First-principles data

formula & space group & system & functional & result \\
\hline
CsAgOsO$_4$ & I$\bar{4}$ & in the unit cell of CsNaOsO$_4$ & r²SCAN & wavenumber of the lowest-lying optical phonon at the Brillouin zone centre (negative if imaginary) 50.04 cm⁻¹ \\
vanadyl phosphate & P4/nmm & - & PBEsol+U+D3(BJ)-ATM & wavenumber of the lowest-lying optical phonon at the Brillouin zone centre (negative if imaginary) -27.39 cm⁻¹ \\
beta-GaS & P63/mmc & +3% uniaxial strain along [11-20] & DFT-LDA & wavenumber of the lowest-lying optical phonon at the Brillouin zone centre (negative if imaginary) 24.85 cm⁻¹ \\
CdI2-type hafnium disulfide & - & - & rVV10 & wavenumber of the lowest-lying optical phonon at the Brillouin zone centre (negative if imaginary) 137.2 cm⁻¹; mean κ$_{lat}$ (T = 300 K) 10.62 W/(m K); 300 K lattice thermal conductivity (LTC) transverse to the c axis 14.40 W/(m K); isotropic average of the lattice thermal conductivity tensor at 300 K in the absence of isotopic disorder 10.68 W/(m K) \\